Calculated properties

chlorine adatom on iridium (100) by transition-state theory on RPBE with r2SCAN+rVV10's prefactor (remark: the same calculation in r2SCAN+rVV10 missed its lab check on barriers) → rate per path of hopping in the easiest direction (25 °C) 2.4e+08 s⁻¹, rate per path of hopping in the easiest direction (100 °C) 1.8e+09 s⁻¹, rate per path of hopping in the easiest direction (250 °C) 1.9e+10 s⁻¹, rate per path of hopping in the easiest direction (400 °C) 7.2e+10 s⁻¹
clean TiN(100) surface, ordered monolayer of the carboxylic acid C12H22O2 (R-COOH → RCOO* + ½ H2, R = undec-10-enyl), 2-molecule cell, 3.2 molecules/nm² by optB88-vdW on rev-vdW-DF2 geometries (remark: not checked against measurements; noisy by about 0.05 eV) → work function of the uncoated surface 3.19 eV
wurtzite AlN [P63mc], Ir on Al's site, net spin 3 μB at charge -1 and 2 μB at charge -2 by DD-r2SCAN → transition level above valence band (-1/-2) 4.88 eV, transition level below conduction band (-1/-2) 1.77 eV
reactant complex (RC) of the oxidative addition CuI(g) + N2H4(g) → Cu(NH2)2I(g), 2S+1 = 1 by PW6B95-D3(BJ)//ωB97X-D3(BJ) (remark: not checked against measurements) → enthalpy at 298 K relative to the separated reactants -138.5 kJ/mol
CoSi2(111) without adsorbates, its outer trilayer consisting of one Co plane between two Si planes, Ga atom (in a molecule with no bond to the surface; bonded to 3 C) of intact adsorbed GaEt3, adsorption density 0.91 nm⁻² by r2SCAN on r2SCAN+rVV10 geometries (remark: at best metastable, as a reacted form is lower) → Bader charge of Ga (ground state) 1.08 e
a Ge dangling bond (backed by three O) near the interface of GeO2 on Ge(001), 3.7 Å into the amorphous GeO2 from interface 2, total charge 0, reaction: Ge-H + NH3 → Ge-NH2 + H2 by r2SCAN+rVV10 (remark: one path at one site in one model; the bonds that change differ from those named; the products have a lower arrangement; not checked against measurements) → energy of the final state relative to the neutral passivated site alone and NH3 in the gas 0.10 eV
trigonal W2C [P-31m], Au_{W} center by RPBE on r2SCAN geometries (remark: not checked against measurements) → solution energy (against bulk Au and bulk W) 2.63 eV
cubic Y2O3, Al_{Y}-Zr_{Y} pair, charge 0, spin 1/2, on the Y site with 6 O at a mean 2.28 Å and the Y site with 6 O at a mean 2.28 Å, about C1 symmetry, nucleus: Al with 4 O at 1.82 to 1.86 Å, part of the defect, 3.26 Å from the atom with the most spin by HSE → quadrupole coupling eQVzz/h of ²⁷Al -10.6 MHz, field-gradient asymmetry η 0.25, net spin on the atom (in its Voronoi cell) 0.008 electrons, net s spin on the atom (in its PAW sphere) 0.004 electrons, net p spin on the atom (in its PAW sphere) 0.001 electrons